GaMg₄Ni in I4/mcm, #140 was studied in r2SCAN, where its mean Bader basin volume (Mg) equals 9.1 Å³, its mean Bader basin volume (Ni) equals 37.7 Å³ and its mean Bader basin volume (Ga) equals 37.9 Å³.